DFT results

With HSE, we obtain for a near-interface As_Si defect on a Si DB site (three N neighbors) in the SiO₂/Si₃N₄ stack (6.8 Å from interface 1 on the amorphous Si₃N₄ side) (remark: one site in one model; the glass itself may hold the carrier; this method missed its lab check) a thermodynamic transition level ε(+2/0) relative to the valence band maximum of amorphous Si₃N₄ of 0.51 eV. Calculations on interstitial H near the interface of amorphous Al2O3 on amorphous Si3N4 (2.4 Å into the amorphous Si3N4 from interface 2, bonded to 1 N at charge +1, bonded to 1 Si at charge -1) with TASK (remark: one site in one model; not converged with the cell's size; its depth differs with its charge; the same calculation in HSE06 missed its lab check) yield a thermodynamic transition level ε(+1/-1) relative to the valence band maximum of amorphous Si₃N₄ of 1.90 eV.